Computed values

Compound, Functional, Remark, Result
amorphous Si64H36 at 1.860 g/cm³, r2SCAN+rVV10, a learned potential made the glass, E-modulus 58.2 GPa; mean coordination number (MCN) 3.98; mean bond distance 2.349 angstrom; energy of formation 0.184 eV/atom; pressure 0.59 GPa
"amorphous Ga–As–Te–S (11.5 at.% Ga, 24 at.% As, 39.3 at.% Te and 25.2 at.% S)", r2SCAN+D3, a learned potential made the glass, ΔEf -0.127 eV/atom
amorphous Si62B23Ge15 oxide, r2SCAN with HSE06's shift, a learned potential made the glass, theoretical E_Tauc 6.66 eV; optical constant n at 633 nm 1.497
"amorphous MgSiTiON (20 at.% Mg, 18.3 at.% Si, 3.3 at.% Ti, 48.4 at.% O and 9.9 at.% N)", HSE06 hybrid DFT, a learned potential made the glass, theoretical Eg including tail states 3.74 eV
amorphous Sb–Te (43 at.% Sb and 57 at.% Te), r2SCAN with HSE06's shift, a learned potential made the glass, optical constant n at 1550 nm 4.995
amorphous titanium germanium silicon oxide (Ti0.73Ge0.18Si0.09O2), r2SCAN+rVV10, a learned potential made the glass, mass density (ρ) 3.809 g/cm³; E-modulus 98.8 GPa; average cation CN 5.13; mean bond distance 1.886 angstrom; energy of formation -2.96 eV/atom
"amorphous silicon aluminum yttrium oxide (Al/(Si+Al+Y) = 0.37, Y/(Si+Al+Y) = 0.18)", r2SCAN+rVV10, a learned potential made the glass, mass density (ρ) 3.152 g/cm³; E-modulus 97.9 GPa; average cation CN 4.58; mean bond distance 1.859 angstrom; energy of formation -3.22 eV/atom
"amorphous silicon lanthanum calcium lithium oxide (La/(Si+La+Ca+Li) = 0.12, Ca/(Si+La+Ca+Li) = 0.1, Li/(Si+La+Ca+Li) = 0.09)", r2SCAN+rVV10, a learned potential made the glass, mass density (ρ) 2.988 g/cm³; E-modulus 70.5 GPa; average cation CN 4.49; mean bond distance 1.909 angstrom; energy of formation -3.08 eV/atom
amorphous Sn-doped In2O3 (19 cation % Sn), r2SCAN with HSE06's shift, a learned potential made the glass, optical constant n at 633 nm 2.134
"amorphous niobium lanthanum silicon oxide (La/(Nb+La+Si) = 0.2, Si/(Nb+La+Si) = 0.07)", r2SCAN meta-GGA, a learned potential made the glass, ε(0) 22.1
amorphous Hf31Zr29La21Nb19 oxide, r2SCAN with HSE06's shift, a learned potential made the glass, theoretical E_Tauc 4.61 eV; optical constant n at 633 nm 2.115
"amorphous tin zinc zirconium tungsten oxide (Zn/(Sn+Zn+Zr+W) = 0.25, Zr/(Sn+Zn+Zr+W) = 0.13, W/(Sn+Zn+Zr+W) = 0.1)", r2SCAN meta-GGA, a learned potential made the glass, ε(0) 15.9
"amorphous boron silicon aluminum oxide (Si/(B+Si+Al) = 0.19, Al/(B+Si+Al) = 0.15)", r2SCAN with HSE06's shift, a learned potential made the glass, theoretical E_Tauc 7.56 eV; optical constant n at 633 nm 1.477
amorphous Hf86Si8Al6 oxide, r2SCAN+rVV10, a learned potential made the glass, mass density (ρ) 8.589 g/cm³; E-modulus 141 GPa; average cation CN 6.13; mean bond distance 2.069 angstrom; energy of formation -3.63 eV/atom
"amorphous zinc tin silicon hafnium oxide (Sn/(Zn+Sn+Si+Hf) = 0.23, Si/(Zn+Sn+Si+Hf) = 0.12, Hf/(Zn+Sn+Si+Hf) = 0.05)", r2SCAN+rVV10, a learned potential made the glass, mass density (ρ) 5.662 g/cm³; E-modulus 105 GPa; average cation CN 4.74; mean bond distance 1.984 angstrom; energy of formation -1.96 eV/atom
"amorphous Ge–As–Se (22 at.% Ge, 47 at.% As and 31 at.% Se)", r2SCAN with HSE06's shift, "a learned potential made the glass; this method failed a lab check: Tauc gap, between like materials", theoretical E_Tauc 0.951 eV